Q: What does r²SCAN give for rhombohedral La₄NiOs₆Pt (space group No. 166)?
A: The calculated band gap is 0.00 eV.

Q: What does r²SCAN give for rhombohedral InO₃Ta (space group No. 148)?
A: The calculated band gap is 1.33 eV.